Crystal & Functional & Remark & 0 K thermochemical threshold energy [eV] \\
\hline
gas-phase ion-pair dissociation e⁻ + BeI2 → BeI⁺ + I⁻ + e⁻ & ωB97M-V//ωB97X-D3(BJ) & not checked against measurements & 9.21 \\